Computed values

DD-RSH-CAM gives the K_Al defect in InAl₃P₄ (P4̄3m) (chemically ordered alloy) (remark: this charge state isn't settled) a nearest-neighbor K-P distance (charge state +1) of 2.91 Å, an off-center displacement of K (charge state +1) of 0.66 Å, a nearest-neighbor K-P distance (charge state 0) of 2.86 Å, an off-center displacement of K (charge state 0) of 0.64 Å, a nearest-neighbor K-P distance (charge state -1) of 2.79 Å and an off-center displacement of K (charge state -1) of 0.53 Å.